Yb2MnS4 thiospinel: calculated and measured properties

Density. In the lab it is 5.36 g/cm³ (spinel). Calculations give 5.38 g/cm³ with r2SCAN.

Lattice constant a. Experiment gives 10.949 Å (spinel). Calculations give 10.72 Å with PBEsol.